Calculated properties

## As12Rh4Sr [No. 204]
r2SCAN meta-GGA results
plasma frequency: 2.2 eV
Fermi velocity vF (rms): 0.26 ×10⁶ m/s
electron–phonon coupling-weighted log-average phonon energy ħω_log: 18 meV
Allen–Dynes root-mean-square phonon frequency ω2: 20 meV
λ⟨ω²⟩: 270 meV²
phonon energy ħω where cumulative λ(ω) reaches λ/2: 18 meV

## Ga3Pd2 [No. 164]
r2SCAN meta-GGA results
a-axis plasma energy: 5.9 eV
c-axis plasma frequency: 4.5 eV